Simulation summary

Within r2SCAN, MoW$_{4}$V$_{5}$ (space group P4/mmm, tetragonal) is found to have a volume-normalized absorption cross section of a small nanosphere in water (400–700 nm) of 11 μm²/μm³ and a volume-normalized absorption cross section of a small nanosphere in water (700–1350 nm) of 4.6 μm²/μm³.
Within r2SCAN, Pb$_{2}$Pt$_{3}$Se$_{2}$ (space group Cmcm, orthorhombic) is found to have a volume-normalized absorption cross section of a small nanosphere in water (400–700 nm) of 13 μm²/μm³ and a volume-normalized absorption cross section of a small nanosphere in water (700–1350 nm) of 5.2 μm²/μm³.
Ir3PtCu2B3 (space group Amm2) was studied in r2SCAN, where its volume-normalized absorption cross section of a small nanosphere in water (400–700 nm) equals 14 μm²/μm³ and its volume-normalized absorption cross section of a small nanosphere in water (700–1350 nm) equals 5.2 μm²/μm³.
InAgLaCa (space group F$\bar{4}$3m, cubic) was studied in r2SCAN, where its volume-normalized absorption cross section of a small nanosphere in water (400–700 nm) equals 28 μm²/μm³ and its volume-normalized absorption cross section of a small nanosphere in water (700–1350 nm) equals 7.2 μm²/μm³.
Within r2SCAN, PdBaH$_{4}$ (space group Cmcm, orthorhombic) is found to have a volume-normalized absorption cross section of a small nanosphere in water (400–700 nm) of 30 μm²/μm³ and a volume-normalized absorption cross section of a small nanosphere in water (700–1350 nm) of 13 μm²/μm³.
Within r2SCAN, Ho4Rh7Ge6 (space group Im-3m) is found to have a volume-normalized absorption cross section of a small nanosphere in water (400–700 nm) of 13 μm²/μm³ and a volume-normalized absorption cross section of a small nanosphere in water (700–1350 nm) of 4.1 μm²/μm³.
Ga$_{3}$Pd$_{5}$Sr$_{2}$ (space group Ibam, orthorhombic) was studied in r2SCAN, where its volume-normalized absorption cross section of a small nanosphere in water (400–700 nm) equals 27 μm²/μm³ and its volume-normalized absorption cross section of a small nanosphere in water (700–1350 nm) equals 4.6 μm²/μm³.
InScSr (space group P4/nmm, tetragonal) was studied in r2SCAN, where its volume-normalized absorption cross section of a small nanosphere in water (400–700 nm) equals 21 μm²/μm³ and its volume-normalized absorption cross section of a small nanosphere in water (700–1350 nm) equals 6.2 μm²/μm³.